Computed values

KO₃Ta in C2/c, No. 15, Ba replacing K, on 1 of 8 sublattice sites by SCAN+rVV10 → net spin moment of the cell 1 μB, largest spin moment on one atom 0.355 μB
ZnTa2O6 in P42/mnm, Ru substituting for Ta, 1 in 8 by r2SCAN+rVV10 → net spin moment of the cell 3 μB, largest spin moment on one atom 1.741 μB